DFT results

Compound; Space group; Case; Theory; Remark; Result
Ru substituting for Ni at the coincidence interface of NiAl(110) with O-terminated α-quartz SiO2(0001); -; one solute atom per 1.74 nm², matched at 15:8 surface cells, rotated by 30°, SiO2 strained by 2.9% and 0.8%; RPBE; "the same calculation in r2SCAN missed its lab check; an idealized interface, with no sites tried inside the SiO2; the partner has distorted; the fracture surfaces are metastable; the conductor would break within itself first; the bare oxygen-rich face may have a lower form"; change in Griffith work of interfacial separation per solute atom (Rice-Wang, negative if embrittling), solute on the NiAl fracture surface 0.10 eV
alpha-aluminium oxide; -; substitutional N impurity at the O site (N_O), total spin moment of 0 μB in the +1 charge state and 1 μB in the 0 charge state; DD-r²SCAN; the spin is unsure; "mass-weighted atomic displacement between the relaxed +1 and 0 charge states 3.89 amu^½ Å; largest atomic displacement between the +1 and 0 charge states 0.73 Å"
reaction Ru(CH3)Cp(CO)2* + O* → Ru(CH2)Cp(CO)2* + OH* on Ru(0001) precovered with 10.1 O per nm²; -; 1.59 nm² surface supercell; rev-vdW-DF2; the barrier may be too high, as the path starts above the reactants' lowest state; "length of the breaking C-H bond in the transition state 1.43 Å; length of the forming H-O bond in the transition state 1.26 Å; imaginary frequency of the transition state (magnitude, rigid slab) 1474 cm⁻¹; transition-state net Bader charge of the adsorbate -0.37 e; ΔZPE‡ (forward) -0.17 eV"
4H-carborundum; P63mc; substitutional Os impurity at the Si site (Os_Si), 4H polytype, charge -1, spin 1/2, on the hexagonal site of Si, about Cs symmetry, nucleus: Si with 4 C at 1.85 to 1.90 Å, 3.09 Å from the atom with the most spin, mean of 2 alike; HSE06; the isotropic part lacks core polarization; "²⁹Si principal hyperfine coupling constant (smallest in magnitude) -17.4 MHz; ²⁹Si A-tensor principal component of second-largest magnitude -18.4 MHz; silicon-29 hyperfine interaction along the principal axis of strongest coupling -22.3 MHz"
extra Ag atom in organosilicate glass (SiCOH) with one methyl group to three Si; -; q = +1, cell-to-cell mean; r²SCAN+rVV10 on r²SCAN geometries; "not checked against measurements; the glass is a bond-switching model"; migration barrier over 10 Å from the lowest-energy site 0.56 eV
the reaction CH3OH* → CH2OH* + H* on Rh(111) precovered with 2.5 Me-amd per nm²; -; 1.57 nm² cell, Me-amd: N,N'-dimethylacetamidinate; RPBE//rev-vdW-DF2; any barrier to entering the layer is left out; Ea,app (from the gas-phase reactant) 1.13 eV
a 6-atom Mo cluster on bare GaN(10-10); -; lowest form found, unreacted with the surface; r²SCAN+rVV10; "this method missed its lab check; the intact adatom is only metastable; a larger cell may hold a lower, longer shape; the flat form isn't level"; "cluster binding energy per atom vs. separated adatoms on the surface (positive = bound) 1.48 eV; E_(N−1) + E1 − EN (adsorbed clusters and isolated adatom) 2.08 eV"
gaseous Mg(iPr)2; -; name: diisopropylmagnesium; ωB97M-V without VV10//ωB97X-D3(BJ); -; molecular dipole moment 0.46 D
AlN(0001), with three F for every four top Al atoms; -; "C atom (in CH3; bonded to 3 H, and to Al of the surface) of reacted InMe3 (split into C2H6In (on Al and F) and CH3 (on Al)), coverage 1.00 per nm²"; PBEsol ΔSCF on r²SCAN+rVV10 geometries; "its lab check passed, but had no case like this; the slab has an unscreened polarization field; the slab's own field lowers the top's lines by roughly 0.55 eV against the substrate's; other products may be lower"; C 1s binding energy (referenced to the vacuum level of the adsorbate-free surface, calibrated to one measured line) 288.70 eV
SiH3CH3* → CH3* + SiH3* step on a mixed Co/Si-terminated CoSi(100) slab carrying 4.3 co-adsorbed PF3 per nm²; -; 1.17 nm² surface supercell; optB88-vdW//rev-vdW-DF2; the same calculation in rev-vdW-DF2 missed its lab check on clean surfaces' barriers; "reaction barrier measured from the adsorbed reactant 1.49 eV; ETS − E(separately adsorbed products) 1.25 eV; Ea,app (from the gas-phase reactant) 0.34 eV"
OH- and H-passivated Ge(100)-2×1 (one of each per dimer, OH lining one side of the row and H the other); -; "C atom (in C9H17N2Zr; bonded to 3 H and N; one of 4 alike) of the adsorbed product of the step O-H* + ZrCp(NMe2)3 → O-Zr(C5H5)(NMe2)2* + HNMe2, θ = 0.78 nm⁻²"; r²SCAN ΔSCF on r²SCAN+rVV10 geometries; "not checked against measurements; the product may have lower forms"; "C 1s XPS peak shift on the binding-energy scale, referenced to the C site bonded to 3 H and N in the gas-phase ZrCp(NMe2)3 precursor -0.92 eV; initial-state part of the C 1s shift (relative to C bonded to 3 H and N in gaseous ZrCp(NMe2)3) 0.47 eV; final-state contribution to the C 1s core-level binding-energy shift relative to C bonded to 3 H and N in gas-phase ZrCp(NMe2)3 -1.39 eV"
amorphous In-Ga-Zn oxide (In:Ga:Zn = 3:2:1); -; "O atom (neighbours Ga at 1.86 Å (which has 4 O), Zn at 1.92 Å (4 O), In at 2.15 Å (5 O); 2.91 Å from the defect) at an O vacancy (charge 0; the missing O was bonded to 3 In; nearest metals In at 1.7 Å, In at 2.0 Å, In at 2.3 Å, Ga at 3.0 Å and Ga at 3.5 Å)"; LAK ΔSCF on r²SCAN geometries; "not checked against measurements; a learned potential made the glass"; O 1s core-level binding energy shift relative to the O average in the defect-free film 0.03 eV
reaction TiCpCl3* → TiCpCl2* + Cl* on Al-terminated γ-TiAl(110) precovered with 3.7 CH3CH(CH2)CH3 per nm²; -; 1.37 nm² surface supercell; r²SCAN+rVV10//rev-vdW-DF2; "the same calculation in rev-vdW-DF2 missed its lab check on clean surfaces' barriers; the barrier may be too high, as the path starts above the reactants' lowest state; the surface itself rearranges; the energy of spin polarization is rev-vdW-DF2's; the layer rearranges into a higher form than its reference, and a lower one may exist; may include a further rebuilding of the surface; the slab's lower magnetic state isn't used; it binds differently on the clean surface; the clean surface's value is doubtful"; ΔEa,app (covered − clean), with gas-phase reference states 0.89 eV
a shorted capacitor of polar (Pca21) Hf0.5Zr0.5O2 (001) between Ti-ended TiN(111) electrodes; -; 8 cation planes thick, ordered alloy, rock-salt TiN strained to fit the film, abrupt single-domain model, polarization counted from cubic fluorite, with 1/2 H added for each outermost cation at its top interface, polarized away from the top interface, at the interface that the polarization points away from; r²SCAN+rVV10; "not checked against measurements; the film became distorted at an interface"; "distance between the film's outermost cation plane and the first electrode plane 2.78 Å; buckling of the first electrode layer 0.24 Å; Bader charge summed over the near half of the electrode, per interface area 7.97 e/nm²; mean Bader charge on the outermost hydrogen atoms of the film -0.78 e; mean Bader charge on the outermost oxygen atoms of the film -1.40 e; height of the film's outermost H atom relative to its last cation plane 1.75 Å"
aqueous oxidation of the Si-As bond of SiH2(OH)-AsH2 (a cluster model of arsenic-doped silicon) by H2O2 with NH3; -; multi-step oxidation pathway, 3 extra explicit waters, 1 mol L⁻¹ pre-associated etchant; ωB97M-V/SMD//B3LYP-D4; this method missed its lab check; "reactant-complex free energy at 25 °C, referenced to the free reactants 22.0 kJ/mol; relative Gibbs energy of TS1 (Si-O bond forming and H transfer, 25 °C, separated reactants taken as zero) 47.1 kJ/mol; ΔGIM relative to the sum of the isolated reactants (adduct intermediate, T = 25 °C) 31.8 kJ/mol; relative Gibbs energy of TS2 at 25 °C (forming As–O, breaking Si–As and O–O, transferring H, separated reactants = 0) 57.7 kJ/mol; ΔGPC relative to isolated reactants (T = 25 °C) -368.9 kJ/mol"
the reaction CH3CHCHC(CH3)O* → CH3CCHC(CH3)O* + H* on Co/Si-terminated CoSi2(110); -; -; optB88-vdW//rev-vdW-DF2; not checked against measurements; surface reaction energy ΔE, each adsorbate in its own cell 0.22 eV
(111) face of bare nickel; -; ordered monolayer of the carboxylic acid C13H23F3O2 (R-COOH → RCOO* + ½ H2, R = 12,12,12-trifluorododecyl); r²SCAN+rVV10 on rev-vdW-DF2 geometries; "not checked against measurements; a small difference, which magnifies errors"; "ΔE per added molecule (3.21 → 3.85 molecules/nm², ΔE < 0 favorable) -2.4 eV; ΔE per added molecule (3.85 → 4.81 molecules/nm², ΔE < 0 favorable) -2.0 eV"
Si-Si bond cleavage in SiH(OSiH3)2-SiH3 (a cluster model of the native oxide on silicon) by NH2O⁻ in aqueous solution; -; associative pathway, 3 additional explicit waters, etchant concentration 1 mol/L; ωB97M-V/C-PCM//B3LYP-D4; "this method missed its lab check; in ωB97M-V/SMD it lies below a neighboring minimum, so is no barrier from that side"; relative Gibbs energy of TS1 (Si-O bond forming and H transfer, 25 °C, separated reactants taken as zero) 20.1 kJ/mol
p(2×2) asymmetric-dimer reconstruction of clean Si(100); -; "surface Si atom (bonded to 3 Si, and to Mo of the adsorbate; 0.2 Å below the adsorbate-free surface's top heavy atom; one of 2 alike) beside reacted MoCl5 (split into Cl3Mo (on Si) and 2 × Cl (on Si)), θ = 0.85 nm⁻²"; r²SCAN+rVV10; other products may be lower; "minimum bond distance r_min(Si–Si) 2.34 Å; longest Si–Si bond 2.39 Å; interatomic distance of the Si-Mo bond (substrate to adsorbate) 2.67 Å"
gaseous SbH(NEtMe)2; -; name: bis(ethylmethylamido)hydridoantimony; r²SCAN-D4//ωB97X-D3(BJ); "not checked against measurements; the ion is at best metastable"; "adiabatic electron affinity (AEA) 0.25 eV; E(neutral) − E(anion) at the anion's equilibrium geometry 1.21 eV"
amorphous In-Zn-O with In:Zn = 2:1; -; "In atom (with a share of the trapped electrons; neighbours O at 2.08, 2.26, 2.26, 2.35 and 2.49 Å; nearest metal In at 3.02 Å; 2.81 Å from the defect) at interstitial H (charge -1; as a hydroxyl; nearest metals In at 2.6 Å, In at 2.8 Å, In at 2.8 Å, In at 2.8 Å and In at 3.2 Å)"; r²SCAN ΔSCF; "not checked against measurements; a learned potential made the glass; it may ionize in a larger cell; metals trap two of the electrons, and in HSE06 such forms are almost never as stable as charge +1; includes a lasting rearrangement of the glass; without the cell's charged background, about 0.2 eV higher per unit of positive charge"; In 3d core-level binding energy shift relative to the In average in the defect-free film -0.36 eV
clean Ge(001)-2×1, strained by −3.0% in its plane; -; neutral In atom on Ge's site, 1.20 nm² cell; r²SCAN+rVV10; this method missed its lab check; "segregation energy to the first (top) atomic layer from the 9th (negative = energetically favored) -1.10 eV; ΔE_seg (L9 → L2), <0 favourable -0.42 eV; third-layer segregation energy between the dimer rows, referenced to the ninth layer, negative if favourable -0.41 eV; energy of the atom in the fourth layer between the dimer rows relative to the ninth layer -0.22 eV; segregation energy from the ninth to the fourth atomic layer (under a dimer row), negative if favourable -0.04 eV; segregation energy from the ninth to the sixth atomic layer, negative if favourable -0.06 eV"
amorphous In-Ga-Zn-O (In:Ga:Zn = 5:1:3); -; "Zn atom (bonded to 4 O; 3.43 Å from the defect) at an O vacancy holding two H (charge 0; as two H on metals; the missing O was bonded to 2 In, 1 Ga and 1 Zn; nearest metals Zn at 2.1 Å, Ga at 2.1 Å, In at 2.2 Å, In at 2.3 Å and In at 3.4 Å)"; HSE06 on r²SCAN geometries; "such values missed their lab check; a learned potential made the glass"; ⁶⁷Zn quadrupolar coupling constant C_Q -29.1 MHz
amorphous In-Ga-Zn-O (In:Ga:Zn = 1:3:2); -; "O atom (bonded to 3 Ga; 3.57 Å from the defect) at an O vacancy (charge 0; the missing O was bonded to 2 Ga and 1 Zn; nearest metals Ga at 1.7 Å, Ga at 1.7 Å, Zn at 2.8 Å, Ga at 3.2 Å and Ga at 3.3 Å)"; r²SCAN; "not checked against measurements; a learned potential made the glass; with the core hole its sign may differ"; "ΔEB(O 1s, initial state) with respect to the pristine-film O average 0.44 eV; initial-state contribution to the O 1s binding energy shift, referenced to the same atom with no defect present -0.01 eV"
the reaction AlH(CH3)2* → AlH(CH3)* + CH3* on Al/Co-terminated CoAl(110) precovered with 3.3 CH2CHCH2 per nm²; -; 0.91 nm² cell; RPBE//rev-vdW-DF2; this method puts whole depositions too far uphill; surface reaction energy ΔE, each adsorbate in its own cell -0.77 eV
vtms adsorbed on Al/Cu-terminated η2-CuAl(001) (axes b < c < a); -; vtms: vinyltrimethylsilane, SiC5H12; optB88-vdW//rev-vdW-DF2; the same calculation in rev-vdW-DF2 missed its lab check on binding energies; "harmonic free energy of adsorption at 10 Pa and 200 °C -0.46 eV; harmonic free energy of adsorption at 10 Pa and 300 °C -0.17 eV; harmonic free energy of adsorption at 10 Pa and 400 °C 0.11 eV"
rhodium monosilicide; Pnma; substitutional Be impurity at the Si site (Be_Si); r²SCAN; not checked against measurements; solution energy of Be relative to bulk Be and bulk Si 1.16 eV
amorphous Ga-Zn-O with Ga:Zn = 1:2; -; Zn atom (bonded to 4 O at 1.94 to 2.03 Å), non-defective cell, melt-quench realization 4; HSE06 on r²SCAN geometries; "such values missed their lab check; a learned potential made the glass; the sign means little, as η is near 1"; ⁶⁷Zn quadrupolar coupling constant C_Q -16.0 MHz
monoclinic hafnium dioxide; -; substitutional W impurity at the Hf site next to a substitutional Sr impurity at the Hf site (W_Hf–Sr_Hf), charge -2, spin 1, about C1 symmetry, nucleus: W with 7 O at 1.95 to 2.24 Å, part of the defect and with the most spin; PBEsol on HSE06 geometries; "transition-metal guests' couplings missed their lab check; much of the isotropic part may be the PAW potential's error; the PAW potential made test molecules' isotropic parts too large; the orbital term is left out, and may be large; the isotropic part lacks core polarization"; isotropic component of the ¹⁸³W hyperfine interaction -109 MHz
hafnium(IV) carbide; Fm-3m; vacancy-mediated migration of Pd, substitutional on the C site, paired with V_C; PBEsol on r²SCAN geometries; the same calculation in r2SCAN missed its lab check; Ea for diffusion at constant cv 3.30 eV
sp²-hybridized amorphous BN; -; reaction B-N + HCl → B-Cl + H-N of one molecule with one B-N bond, arithmetic mean across 3 typical bonds; PBE0-D3(BJ) on r²SCAN+rVV10 geometries; "the same calculation in r2SCAN+rVV10 missed its lab check on reaction energies; the glass is a bond-switching model; many such bonds gave no path"; ΔE_rxn (vs. free molecule + empty glass, negative = favourable) 0.36 eV
Al6Re; Cmcm; Re vacancy next to N at an interstitial site (V_Re–N_i); r²SCAN; another form has nearly the same energy; "relaxation volume in a 224-site supercell 2.2 Å^3; d_min(defect–Al) 1.84 Å; offset of the N atom from the centre of the vacant lattice site 2.39 Å"